First-principles data

With r2SCAN+D4, we obtain for Zn2Ga2O5 in No. 160 a formation energy of -1.9 eV per atom. With MACE-MPA-0 (machine-learned potential), we obtain for RbNaMgO2 in No. 15 a formation energy of -1.9 eV per atom. Calculations on ZrIrP in F-43m with r²SCAN yield a formation energy of -1.1 eV per atom. With HSE06, we obtain for GaAl5N5P in P3m1 (remark: doubtful: it includes the strain energy of another functional's geometry) a formation energy of -1.1 eV per atom. With OFR2, we obtain for Ti2MoAu in No. 123 a formation energy of -0.4 eV per atom. With LDA, we obtain for BaAu2Ge2 in No. 139 a formation energy of -0.5 eV per atom. With PET-OMat-S (machine-learned potential), we obtain for Au2Al in No. 36 a formation energy of -0.3 eV per atom. In experiments on Au2Al (γ), the formation enthalpy is -104.7 kJ/mol, or -0.3617 eV/atom. Calculations on SrPdH2 in No. 166 with PET-OMat-S (machine-learned potential) yield a formation energy of -0.5 eV per atom.